Calculated properties

MACE-MPA-0 (machine-learned potential) predicts that YGaSc₄N₆ in P2/m (1/1 superlattice) has an incompressibility of 174 GPa.
DFT (PBE) predicts that Hf₂Zr₂H₇O in Pm (2/2 superlattice) has a crystal density of 8.286 g cm⁻³, a nearest-neighbor distance averaged over all atoms of 2.074 angstrom, a unit-cell parameter a of 4.833 angstrom, a lattice parameter b of 6.832 angstrom, a cell length c of 6.828 angstrom and a ∠(a, c) of the conventional cell of 90.05 °.
rSCAN gives K₂PtC₂ in P3̄m1 a theoretical bandgap of 1.00 eV.
DFT (PBEsol) gives TaSb₂ (tantalum diantimonide) in C2/m an average bond length from Ta to its 9 closest atoms of 2.913 angstrom.